| formula | symmetry | case | method | remark | result |
|---|---|---|---|---|---|
| Cd2Si2AsP3 | C2 | - | r²SCAN | - | formation energy from the elements -0.3 eV per atom |
| layered perovskite Ca3Ti2O7 | - | La replacing Ca, Wyckoff position 4a at (0, 0.25, 0), chemical potentials most favourable to the defect | r2SCAN with HSE06 band edges | further charges may be stable | formation energy at the VBM for charge state +1 -3.78 eV |
| LaYO3 | Ibca | (111) face, terminated by 2 O, with O beneath, from the bulk band edges | HSE06 | - | ionization energy 6.2 eV |
| Ba3Ir(CN)3 | P63/m | Ba vacancy, in the growth that favours it most | r2SCAN with HSE06 band edges | further charges may be stable | E_form (EF at midgap) 1.62 eV |